Computed values

At the LDA on r2SCAN+rVV10 geometries level, a cubic AlN (110) slab model (rock salt, Fm-3m, 9 cation layers, no substrate) (nothing adsorbed on either face) (remark: not checked against measurements) shows a surface formation energy (mean of both faces) of 3.60 J/m2, a total energy minus that of bulk wurtzite (B4, P63mc) of 760.7 meV per cation, an energy of the crystal that it was cut from relative to the bulk wurtzite (P63mc) phase of 188.1 meV per cation and a magnitude of the vacuum-level offset between the two faces of 0.01 eV.
According to PBEsol ΔSCF on r2SCAN geometries, the complex formed by fluorine at the oxygen position and zirconium at the silicon position (F_{O}–Zr_{Si}) in α-quartz silica (charge -1, atom: Zr with 3 O at 1.96 to 2.01 Å and 1 F at 1.99 Å, part of the defect) (remark: such values missed their lab check, which had only other elements) has a Zr 3d XPS chemical shift vs. Zr on the Si site (q = 0) of -1.59 eV.
At the r²SCAN level, (111) cleavage through a layer of substitutional Cu on Pt sites in platinum (Pt) (Fm-3m, no. 225) (Γ_Cu = 3.72 nm⁻² (1 per 4 primitive 2D cells), cell charge q = 0, cut between atomic planes spaced by 2.27 Å, post-cleavage state with Cu on the geometry-optimized surface) (remark: a lower, probably false magnetic state was set aside) shows an electron work function (of the face with Cu) of 5.54 eV.
At the B2GP-PLYP-D3(BJ)//ωB97X-D3(BJ) level, gaseous TaF(NH2) (name: amidofluorotantalum) (remark: not checked against measurements; a ground state's spin is unsure) shows a vertical electron detachment energy of the anion of 1.04 eV.
According to B2GP-PLYP-D3(BJ)//ωB97X-D3(BJ), the gas-phase dissociation CoCl2(NCMe) → CoCl(NCMe) + Cl (NCMe: acetonitrile) (remark: not checked against measurements) has a BDE at 0 K of 3.18 eV.
According to ωB97M-V//ωB97X-D3(BJ), the gas-phase dissociative electron attachment e⁻ + Ti(OiPr)2 → Ti(OiPr) + OiPr⁻ (remark: not checked against measurements; a ground state's spin is unsure) has a thermodynamic energy threshold E_thr at 0 K of 3.24 eV.
At the r2SCAN+rVV10//rev-vdW-DF2 level, the reaction BC* → B* + C* on Si-terminated C54-TiSi2(111) (remark: the same calculation in rev-vdW-DF2 missed its lab check; the saddle has no imaginary mode on a rigid slab; the surface itself rearranges) shows an activation energy from the adsorbed reactant of 1.61 eV.
At the HSE06 on r2SCAN geometries level, an O atom (bonded to 2 Ga and 1 Zn; 3.50 Å from the defect) at an O vacancy holding one H (charge +1; as H on metal; the missing O was bonded to 2 In, 1 Ga and 1 Zn; nearest metals Ga at 1.7 Å, In at 2.4 Å, Zn at 2.6 Å, In at 2.8 Å and Zn at 3.2 Å) in InGaZnO4 in the amorphous state (remark: such values missed their lab check; a learned potential made the glass) shows a ¹⁷O quadrupole coupling constant (C_Q) of 5.41 MHz.
According to ωB97M-V/SMD//B3LYP-D4, the aqueous cleavage of the Ge-Ge bond of GeH(GeH3)F-GeH3 (a cluster model of germanium) by HF2⁻ (3 further explicit waters, etchant at 1 mol/L, associative path) (remark: this method missed its lab check) has an electronic energy of the entrance-channel complex relative to the separated-reactant asymptote of -29.8 kJ/mol, an electronic energy of intermediate 1 (adduct) referenced to the infinitely separated reactants of -40.5 kJ/mol, an INT2 electronic energy relative to infinitely separated reactants (bond broken, new substituent on the central atom) of 68.5 kJ/mol, an electronic energy of the third transition state (2 hydrogen transfers) with respect to the isolated reactants of 100.8 kJ/mol and an Eel(product complex) − Eel(separated reactants) of -53.8 kJ/mol.
According to transition-state theory on rev-vdW-DF2//r2SCAN+rVV10, the reaction SiHCl3(g) → SiCl3* + H* (dissociative adsorption) at two neighbouring rebonded atoms at a step's foot (bare Si and bare Si) on clean Si(001)-2×1 with rebonded SB steps (4.73 nm² cell) (remark: r2SCAN+rVV10 missed its lab check on barriers; a structure isn't fully relaxed; its electronic state is in doubt; the steps were kept buckled, though a level form with spins is lower in some methods) has a log₁₀ of the first-order rate constant for reaction from the adsorbed state, in s⁻¹, at 800 °C of 11.8 and a log₁₀ of the first-order rate constant for reaction from the adsorbed state, in s⁻¹, at 1000 °C of 11.8.
According to RPBE on r2SCAN geometries, the I2 stacking fault on (0001) in ruthenium (Ru) (P63/mmc, no. 194) (3% compressive strain normal to the plane, including the work done against the constant normal stress) (remark: not checked against measurements) has a fault energy per unit area of 757 mJ/m².
According to ωB97M-V/SMD//B3LYP-D4, the first transition state in the aqueous oxidation of the Si-H bond of Si(NH2)3-H (a cluster model of hydrogen-rich nitride or polysilazane) by H2O2 (3 further explicit waters, etchant at 1 mol/L, multistep oxidation; at this point: Si-O forms) (remark: the vibrations don't confirm a saddle) has a Wiberg bond index of the Si–H bond to the leaving group of 0.86, an intrinsic atomic orbital partial charge on the central silicon atom of 1.53 e, an intrinsic atomic orbital (IAO) charge of the departing hydrogen of -0.19 e and a Wiberg bond index of the forming Si–O bond of 0.07.